DFT results

Calculations on an In atom (bonded to 6 O; 3.69 Å from the defect) at interstitial H (charge -1; as H on metal; nearest metals Zn at 1.9 Å, In at 2.0 Å, Zn at 2.1 Å, Zn at 2.8 Å and In at 3.3 Å) in amorphous In-Zn-O with In:Zn = 2:1 with r2SCAN (remark: not checked against measurements; a learned potential made the glass; usually not the lowest form at this charge; without the cell's charged background, about 0.2 eV higher per unit of positive charge; with the core hole its sign may differ) yield an initial-state In 1s binding-energy shift (relative to its element's mean in the defect-free film) of -0.08 eV and an initial-state In 1s binding-energy shift (relative to the same atom without the defect) of -0.12 eV.

With r2SCAN, we obtain for an In atom (bonded to 4 O and 1 H; to 4 O without the defect; 2.06 Å from the defect) at interstitial H (charge -1; as H on metal; nearest metals In at 1.8 Å, In at 2.1 Å, Zn at 2.2 Å, Zn at 2.4 Å and Zn at 3.2 Å) in amorphous In-Ga-Zn oxide (In:Ga:Zn = 1:1:4) (remark: not checked against measurements; a learned potential made the glass; usually not the lowest form at this charge; without the cell's charged background, about 0.2 eV higher per unit of positive charge; with the core hole its sign may differ) an initial-state In 1s binding-energy shift (relative to its element's mean in the defect-free film) of 0.27 eV and an initial-state In 1s binding-energy shift (relative to the same atom without the defect) of -0.27 eV.

Calculations on an In atom (bonded to 6 O; 2.77 Å from the defect) at interstitial H (charge -1; as a hydroxyl; nearest metals Ga at 2.3 Å, Ga at 2.4 Å, In at 2.7 Å, In at 2.8 Å and In at 3.0 Å) in amorphous In-Ga-Zn oxide (In:Ga:Zn = 2:3:1) with r2SCAN (remark: not checked against measurements; a learned potential made the glass; metals trap two of the electrons, and in HSE06 such forms are almost never as stable as charge +1; includes a lasting rearrangement of the glass; without the cell's charged background, about 0.2 eV higher per unit of positive charge; with the core hole its sign may differ) yield an initial-state In 1s binding-energy shift (relative to its element's mean in the defect-free film) of 0.39 eV and an initial-state In 1s binding-energy shift (relative to the same atom without the defect) of 0.24 eV.

Calculations on an In atom (bonded to 6 O; 3.58 Å from the defect) at an O vacancy holding two H (charge +2; as one H on metal and a hydroxyl; the missing O was bonded to 3 In and 1 Ga; nearest metals Ga at 2.0 Å, In at 2.1 Å, In at 2.2 Å, In at 2.4 Å and In at 3.6 Å) in amorphous In-Ga oxide (In:Ga = 3:1) with r2SCAN (remark: not checked against measurements; a learned potential made the glass; without the cell's charged background, about 0.2 eV higher per unit of positive charge; with the core hole its sign may differ) yield an initial-state In 1s binding-energy shift (relative to its element's mean in the defect-free film) of 0.08 eV and an initial-state In 1s binding-energy shift (relative to the same atom without the defect) of 0.15 eV.

Calculations on an In atom (bonded to 5 O; 3.17 Å from the defect) at interstitial H (charge -1; as a hydroxyl; nearest metals Ga at 2.4 Å, In at 2.8 Å, In at 3.0 Å, In at 3.2 Å and Ga at 3.2 Å) in a-In–Ga–Zn–O with cation ratio In:Ga:Zn = 3:2:1 with r2SCAN (remark: not checked against measurements; a learned potential made the glass; it may ionize in a larger cell; metals trap two of the electrons, and in HSE06 such forms are almost never as stable as charge +1; includes a lasting rearrangement of the glass; without the cell's charged background, about 0.2 eV higher per unit of positive charge; with the core hole its sign may differ) yield an initial-state In 1s binding-energy shift (relative to its element's mean in the defect-free film) of 0.18 eV and an initial-state In 1s binding-energy shift (relative to the same atom without the defect) of 0.17 eV.

Calculations on an In atom (bonded to 5 O; 3.75 Å from the defect) at interstitial H (charge +1; as a hydroxyl; nearest metals Ga at 2.4 Å, Zn at 2.4 Å, Zn at 2.7 Å, In at 3.0 Å and In at 3.2 Å) in a-In–Ga–Zn–O with cation ratio In:Ga:Zn = 3:1:1 with r2SCAN (remark: not checked against measurements; a learned potential made the glass; without the cell's charged background, about 0.2 eV higher per unit of positive charge; with the core hole its sign may differ) yield an initial-state In 1s binding-energy shift (relative to its element's mean in the defect-free film) of 0.43 eV and an initial-state In 1s binding-energy shift (relative to the same atom without the defect) of 0.12 eV.

With r2SCAN, we obtain for an In atom (bonded to 5 O; 3.25 Å from the defect) at interstitial H (charge -1; as a hydroxyl; nearest metals In at 2.5 Å, In at 2.6 Å, In at 2.6 Å, In at 2.7 Å and In at 3.0 Å) in amorphous-phase In2O3 (remark: not checked against measurements; a learned potential made the glass; it may ionize in a larger cell; metals trap two of the electrons, and in HSE06 such forms are almost never as stable as charge +1; includes a lasting rearrangement of the glass; without the cell's charged background, about 0.2 eV higher per unit of positive charge; with the core hole its sign may differ) an initial-state In 1s binding-energy shift (relative to its element's mean in the defect-free film) of 0.25 eV and an initial-state In 1s binding-energy shift (relative to the same atom without the defect) of 0.14 eV.

With r2SCAN, we obtain for an In atom (bonded to 4 O and 1 H; to 5 O without the defect; 2.07 Å from the defect) at interstitial H (charge -1; as H on metal; nearest metals Ga at 1.6 Å, In at 2.1 Å, In at 2.9 Å, Zn at 3.4 Å and Ga at 3.7 Å) in a-In–Ga–Zn–O with cation ratio In:Ga:Zn = 2:1:3 (remark: not checked against measurements; a learned potential made the glass; usually not the lowest form at this charge; includes a lasting rearrangement of the glass; without the cell's charged background, about 0.2 eV higher per unit of positive charge; with the core hole its sign may differ) an initial-state In 1s binding-energy shift (relative to its element's mean in the defect-free film) of 0.35 eV and an initial-state In 1s binding-energy shift (relative to the same atom without the defect) of 0.11 eV.